Computed values

crystal & symmetry & case & theory & calculated widest gap near the Fermi level [eV] & calculated gap between filled and empty levels [eV] \\
\hline
Hg1 S3 Se1 Zn3 & R3m & neutral selenium antisite on the sulfur site (Se_S) (site 5 of 6), 48-atom cell & r²SCAN & 0.801 & 0.801 \\